Pb on the Al site (site 2 of 2) in Al3Zr12Mg [P4/mmm] (1/6 substitution) was studied in GGA-PBEsol, where its density of states within about 0.4 eV of the Fermi level equals 0.927 states/eV per atom. The (001) surface of DyAlO3 [Pnma] (10.3 Å film) was studied in GGA-PBEsol (remark: doubtful), where its surface energy equals 1.63 J/m2. A neutral C-site vacancy (site 1 of 2) in Hf8C3N3 [P-1] (vs. pure elements, 28 atoms/cell) was studied in r²SCAN+SOC (remark: doubtful: it includes the strain energy of another functional's geometry), where its formation energy equals 1.96 eV. A (010)-oriented surface of Bi3SeS3 [P21/m] (3.8 Å thin film) was studied in HSEsol, where its calculated band gap equals 0.00 eV. Within GGA-PBEsol, a neutral Ni-site vacancy in NiCo5Mn4 [P4/mmm] (cell size N_atoms = 40) is found to have a density of states within about 0.4 eV of the Fermi level of 1.188 states/eV per atom, a spin polarisation near the Fermi level of 29.57 %, a net spin moment of the cell of 66.63 μB and a largest spin moment on one atom of 2.769 μB. Within HSE, N substituting for O (site 2 of 2) in CuAsO4 [C2/c] (6.25% N) is found to have a lattice constant a of 7.677 Å, a lattice constant b of 6.010 Å, a lattice constant c of 7.291 Å, a mean distance from the doped site to its 2 nearest neighbours of 1.835 Å and a change in volume per atom of 0.159 %. Within HSE, a (10-10)-oriented surface of Pd4Sc3Mg2 [P-3m1] (7.9 Å thin film) (remark: doubtful: it includes the strain energy of another functional's geometry) is found to have a surface energy of 1.30 J/m2. Within GGA-PBEsol, Cu substituting for Pt in VPt3 [P63/mmc] (1 in 18) (remark: doubtful: the cells may be in different spin or electronic states, so their differences needn't come from the stated change) is found to have a density of states within about 0.4 eV of the Fermi level of 0.981 states/eV per atom, a spin polarisation near the Fermi level of 3.20 %, a net spin moment of the cell of 0.686 μB and a largest spin moment on one atom of 0.762 μB. Neutral Rh on the Al site (site 1 of 2) in Al2NiRh [P4/mmm] (cell size N_atoms = 24) was studied in HSE (remark: doubtful: the average over energy may be far from the value at the Fermi level itself, and can even change the other way), where its density of states within about 0.4 eV of the Fermi level equals 0.353 states/eV per atom. A (10-10)-oriented surface of Al3AuY3Si2 [P-62m] (6.0 Å thin film) was studied in r²SCAN, where its mean distance to the nearest neighbour equals 2.747 Å, its distance between the film's outermost nuclei equals 4.973 Å and its shortest distance between two atoms equals 2.614 Å. The (110) surface of MgLa2Al [P4/mmm] (10.7 Å film) was studied in GGA-PBEsol (remark: doubtful: the cells may differ in a second way, such as a distortion that only some of them made, so their differences needn't come from the stated change), where its work function equals 3.03 eV. Bi on the Sn site in SnMnAg2S4 [I-4] (1/4 substitution) was studied in PBEsol+DMFT, where its largest lasting moment of a d shell in the paramagnet equals 4.735 μB and its largest instantaneous moment of a d shell equals 4.764 μB. Within HSE, a neutral Al-site vacancy (site 1 of 6) in ordered Ba0.25Ca0.75Al2 [Cm] (vs. pure elements, 36 atoms/cell) (remark: doubtful: it includes the strain energy of another functional's geometry) is found to have a formation energy of 0.92 eV. A (110)-oriented surface of FeAsSe [P21/c] (11.8 Å thin film) was studied in r²SCAN+rVV10, where its largest spin moment on one atom equals 2.780 μB. As on the Ge site in In3IrCa3Ge2 [P31m] (1/6 substitution) was studied in r²SCAN, where its lattice constant a equals 7.375 Å, its lattice constant c equals 4.353 Å, its mean distance from the doped site to its 9 nearest neighbours equals 3.038 Å and its change in volume per atom equals 0.097 %. N on the O site in IrK4O4 [C2/m] (1/16 substitution) was studied in GGA-PBEsol, where its net spin moment of the cell equals 9 μB.